Simulation summary

| Compound | Case | Method | Net magnetic moment [μB/atom] |
|---|---|---|---|
| Fe2Pd3Ni | thin (100)-oriented layer, ~12 Å thick ({112} of the parent tetragonal lattice), outermost Fe replaced by Mn | DFT (r2SCAN) | 1.51 |
| FePd5 | thin (010)-oriented layer, with a thickness of about 11 Å | DFT (PBEsol) | 0.82 |